Calculated properties

We ran HSE06 on r2SCAN geometries on a Zn atom (neighbours O at 1.97, 1.99, 2.08, 2.11 and 2.27 Å; H at 1.83 Å; nearest metal Zn at 3.12 Å; 1.83 Å from the defect) at interstitial H (charge 0; as H on metal; nearest metals Zn at 1.8 Å, Ga at 2.0 Å, Zn at 2.7 Å, In at 3.1 Å and Ga at 3.1 Å) in amorphous InGaZnO4 (cooled at 270 K/ps) (remark: a learned potential made the glass; the structure isn't a minimum in HSE06; this form is never the stable one in HSE06) and found that its net s spin on the atom (in its PAW sphere) is -0.010 electrons, its net p spin on the atom (in its PAW sphere) is 0.004 electrons and its net d spin on the atom (in its PAW sphere) is 0.051 electrons.